First-principles data

## Mo2S2SeTe (P3m1, No. 156)
rVV10 results
formation energy from the elements: -0.44 eV/atom

## Ru2Si (P-62m, No. 189)
revTPSS results
remark: doubtful: it includes the strain energy of another functional's geometry
formation energy from the elements: -0.35 eV/atom

## Li5CdCu4 (Cmmm)
DFT (PBEsol) results
lowest zone-center optical phonon frequency (negative if imaginary): 57.57 cm⁻¹

## Cd2HgZnS4 (R3m, No. 160), +3% strain applied along the [1-100] axis
vdW-DF-C09 results
E_strain: 2.928 meV atom⁻¹
uniaxial normal stress (compression negative): 1.372 GPa

## ordered Rb0.5Na0.5H (Amm2, No. 38)
DFT-LDA results
remark: doubtful: the cell and its end members may not have kept one structure
enthalpy of mixing ΔH_mix from the P63/mmc end members NaH and RbH: 47.9 meV atom⁻¹

## Li2AgGa3O6 (C2/m, No. 12)
DFT (PBEsol) results
remark: doubtful: the cell and its end members may not have kept one structure
enthalpy of mixing ΔH_mix from the R-3m end members AgGaO2 and LiGaO2: 147.1 meV atom⁻¹

## Ta3W2Ti (P4/mmm, No. 123)
DFT (PBEsol) results
intrinsic resistivity at 300 K: 23.8 micro-ohm cm

## WCoPt (Imm2)
PET-OMat-S (machine-learned potential) results
isotropic shear modulus μ (Hill approximation): 106.7 GPa
aggregate Young's modulus Y (VRH): 281.0 GPa
Voigt-Reuss-Hill Poisson ratio ν_VRH: 0.317
speed of sound (longitudinal, polycrystalline): 4.793 km s⁻¹
isotropic aggregate VS: 2.479 km s⁻¹
θD from elastic constants: 343.1 K

## Ag2GeSe2Te (Imm2)
r2SCAN meta-GGA results
lowest zone-center optical phonon frequency (negative if imaginary): 20.37 cm⁻¹

## NaAgF2 (P63/mmc)
r2SCAN meta-GGA results
formation energy from the elements: -2.08 eV/atom

## RbSrMg4 (F-43m, No. 216)
WC results
remark: doubtful
DOS near EF (about ±0.2 eV): 0.809 states/eV per atom

## AgCuScAlS4 (I-4, No. 82)
r²SCAN+D3(BJ) results
volume per atom: 20.6 Å3/atom